Within r²SCAN, the (0001) surface of La8Ir3 [R-3] (8.1 Å film) is found to have a work function of 2.26 eV.
BiO$_2$S$_3$SbSr$_2$ [Cm] was studied in MACE-MPA-0 (machine-learned potential), where its formation energy equals -1.61 eV per atom.